Computed values

InScYN3 (P3m1) by DFT (r2SCAN) → m_e* 0.55 m0
TiVO4 (I-4m2), started as Imm2 by vdW-DF-C09 (remark: doubtful: it includes the strain energy of another functional's geometry) → energy per atom referenced to the P21/c structure 44.13 meV/atom
TaAlO4 (P-4m2) by HSE06@PBE → calculated band gap 4.94 eV
ordered Mg0.5Cd0.5Te (R3m) by HSE06@PBE → calculated minimum direct energy gap 1.923 eV